Calculated properties

Formula & Symmetry & Functional & Theoretical direct band gap [eV] \\
\hline
Li$_2$TaNbS$_6$ & R3 & HSE06@PBE & 2.193 \\
LuNbO$_4$ (lutetium niobate) & P$\bar{4}$m2 & r2SCAN & 2.359 \\